First-principles data

compound & space group & system & theory & remark & result & experiment \\
\hline
AlInAg$_{2}$Se$_{4}$ & I$\bar{4}$, No. 82 & - & Boltzmann equation in r2SCAN+rVV10 & - & wave-like tunneling fraction of the lattice thermal conductivity at room temperature from the Boltzmann transport equation with r2SCAN 23.78 %; κ$_{ph}$ anisotropy ratio (max/min, 300 K, r2SCAN-BTE) 1.23; 300 K lattice thermal conductivity (LTC) in the lowest-κ direction from r2SCAN Boltzmann transport calculations 0.44 W m-1 K-1; mean fractional phonon linewidth at room temperature from r²SCAN Boltzmann transport calculations 6.05 %; isotropically averaged lattice contribution to the thermal conductivity at room temperature (vdW-corrected r2SCAN) 0.505 W m-1 K-1 & - \\
MgZn4Te5 & I-4 & - & DFT (r2SCAN) & - & volumetric mass density 5.19 g/cm^3; formation energy ΔE$_{cp}$ relative to the most competing phases 10 meV/atom; crystal binding energy relative to isolated atoms 2.55 eV per atom & - \\
ZnCu$_{2}$Br$_{4}$ & P$\bar{4}$2m, No. 111 & - & hybrid DFT (HSE06) & - & formation enthalpy -0.75 eV per atom & - \\
SnCoGe & F$\bar{4}$3m, No. 216 & - & DFT (r2SCAN) & - & hyperbolic bandwidth 0.00 eV; C* value in CIELAB colour space 17; lightness in CIE L*a*b* colour space 80.1; a* (+ red, − green) -10; yellowness (b*) 14; minimum plasma frequency over polarization directions 5.23 eV & - \\
RuCuO$_{4}$ & Pnc2, No. 30 & - & DFT (r2SCAN) & - & K$_{0}$ 191 GPa & - \\
Li2AgAl & F-43m & - & DFT (r2SCAN) & - & shear modulus of elasticity 31 GPa; Young's modulus E 78 GPa & - \\
(010)-oriented Ga$_{6}$Li$_{5}$ surface & Cmmm, No. 65 & - & DFT (r2SCAN) & - & surface formation energy 0.50 J m-2 & - \\
InSe & P6$_{3}$mc, No. 186 & - & hybrid DFT (HSE06) & - & calculated E$_{g}$ 1.17 eV & InSe (phase not stated): band gap 1.2 eV (approximate) \\
Al$_{5}$RuMn$_{4}$ & Pmmm, No. 47 & - & r2SCAN+DMFT at 600 K with a fixed double counting & - & relative resistivity variation (assumed scattering rate 1/τ → 0.1/τ) 10 %; S²σ (paramagnetic, DMFT, T = 600 K) 0.8 μW/(cm K²); paramagnetic DMFT electronic thermal conductivity at 600 K 9.8 W m-1 K-1 & - \\
Bi$_{2}$Te$_{2}$Se & R$\bar{3}$m, No. 166 & temperature: 600, bands: hse06, carriers: holes, doping: 19 & AMSET without the carriers' screening of phonons (r2SCAN's bands fitted to HSE06's, with spin-orbit coupling) & - & fraction of hole scattering due to polar phonons in the pure crystal at 600 K 72 %; inverse hole lifetime due to polar phonons in the impurity-free crystal at 600 K 90.2 per ps; σ (p = 10¹⁹ cm⁻³, 600 K, AMSET) 133 S/cm; thermoelectric power from AMSET for 10¹⁹ holes/cm³ at 600 K 326 μV/K & - \\
Heusler Rh2CuSn & Fm-3m & - & DFT (r2SCAN) & - & majority-minus-minority spin polarisation of the current 0.00 %; smallest principal plasma frequency 5.15 eV; free-carrier plasma frequency along the direction where it is highest 5.15 eV; ρλ 13.4 10⁻¹⁶ Ω m²; ρλ along the best axis 13.4 10⁻¹⁶ Ω m²; resistivity–mean free path product along the least favorable axis 13.4 10⁻¹⁶ Ω m² & - \\
CdAgLaAs$_{2}$ & P3m1, No. 156 & - & r2SCAN+rVV10 & - & volume 23.9 Å3/atom & - \\
CrVO4-type VPO$_{4}$ & - & - & Boltzmann equation in r2SCAN+U & - & relative contribution of phonon coherences to the lattice thermal conductivity at room temperature (BTE, r2SCAN+U) 1.26 %; mean relative phonon linewidth at room temperature (r2SCAN+U) 0.9 % & - \\
Al$_{2}$InN$_{3}$ & P6$_{3}$mc, No. 186 & - & hybrid DFT (HSE06) & - & calculated E$_{g}$ 2.47 eV & - \\
ZnBeSi$_{2}$As$_{4}$ & I$\bar{4}$, No. 82 & - & DFT (r2SCAN) & - & volume 20.2 Å3/atom & - \\
Sc12MgCo5 & Immm & - & DFT (r2SCAN) & - & shear modulus of elasticity 28 GPa; Young's modulus E 73 GPa & - \\
(100)-oriented ZnCa$_{3}$O$_{4}$ surface & Cm, No. 8 & - & DFT (r2SCAN) & may be polar & surface formation energy 0.75 J m-2 & - \\
Sn$_{5}$In$_{2}$Ir$_{5}$ & I4mm, No. 107 & - & isotropic Eliashberg theory in r2SCAN & - & T$_{c}$ (isotropic Migdal–Eliashberg) 0.5 K & - \\
Tc$_{2}$Si & Pnma, No. 62 & spin-orbit: if heavy & anisotropic Eliashberg theory in r2SCAN & - & anisotropic Migdal–Eliashberg critical temperature T$_{c}$ (r²SCAN, SOC-corrected where applicable) 7.5 K & - \\
InBr$_{2}$ & Pnna, No. 52 & - & r2SCANh & - & high-frequency relative permittivity 3.68; wavenumber of the lowest optical phonon at the Γ point 15 cm-1; highest Γ-point phonon frequency including LO–TO splitting 249 cm-1 & - \\
Fe$_{3}$ZnCa$_{4}$Si$_{8}$O$_{24}$ & P2, No. 3 & - & DFT (r2SCAN) & - & formation enthalpy -2.82 eV per atom & - \\
Ga$_{3}$Pt$_{4}$La$_{2}$ & Cmce, No. 64 & - & DFT (r2SCAN) & - & volume 19.1 Å3/atom & - \\
PbHgSr & P6$_{3}$mc, No. 186 & - & r2SCAN+rVV10 & - & calculated E$_{g}$ 0.00 eV & - \\
AgMn$_{2}$P$_{2}$O$_{8}$ & P$\bar{1}$, No. 2 & - & r2SCAN+U & - & largest local moment 4.13 Bohr magnetons; μ_0M_s 0.64 T; energy of the lowest non-ferromagnetic order relative to the ferromagnetic state 3 meV per magnetic atom & - \\